DFT results

## Cd3Hg2S4Se (R3m)
HSE06 hybrid DFT results
computed smallest direct gap: 0.768 eV

## K3AuO2 (Ibam), on the lattice of K3AgO2
DFT (PBEsol) results
computed smallest direct gap: 2.050 eV

## AgLiO2 (Pmna), with the lattice vectors of PdAgO2
HSE12s+SOC results
computed smallest direct gap: 2.385 eV

## 9R-barium metasilicate, uniaxial strain ε = -4.5% along [1-100]
M05-2X results
computed smallest direct gap: 9.537 eV

## HgCd2MgS4 (Pm), uniaxial strain ε = +1.2% along [001]
DFT (PBEsol) results
computed smallest direct gap: 1.021 eV

## Cs2NaInI4 (P2/m)
HSE06 hybrid DFT results
computed smallest direct gap: 3.614 eV

## chalcopyrite cadmium germanium arsenide (I-42d), at 2 gigapascals
evGW0@r²SCAN results
computed smallest direct gap: 0.712 eV
experiment: CdGeAs2 (chalcopyrite, I-42d) at ambient pressure: band gap 0.53 eV (298 K)

## ordered TlI0.5Cl0.5 (Amm2), under biaxial strain of +0.5% in the (001) plane
DFT-LDA results
computed smallest direct gap: 1.535 eV

## PdV2BaO8 (P-3)
HSE06 hybrid DFT results
computed smallest direct gap: 3.457 eV

## RbCdTlCl6 (P312)
DSH results
computed smallest direct gap: 5.773 eV

## GaHgBr4 (P-1), at 4.5 gigapascals
B1WC results
computed smallest direct gap: 3.387 eV

## yttrium(III) selenide (Y2Se3) (C2/c)
evGW0@r²SCAN results
computed smallest direct gap: 2.549 eV

## TlYSTe (R3m)
N12-SX results
computed smallest direct gap: 3.252 eV
hole mass (harmonic mean over directions): 0.373 m_e

## LuRb2CsI6 (R3)
SOGGA results
computed smallest direct gap: 3.887 eV

## SnGe4Si (Imm2)
QSGW results
remark: doubtful
computed smallest direct gap: 0.847 eV

## InGaAl2P4 (R3m)
HSE06 hybrid DFT results
computed smallest direct gap: 2.230 eV